Simulation summary

With PBE, we obtain for C in Fd-3m (ε_biax = +1% in the (001) plane) a calculated energy gap of 3.77 eV. Experiment gives unstrained C (diamond, Fd-3m) a band gap of 5.45 eV (298 K).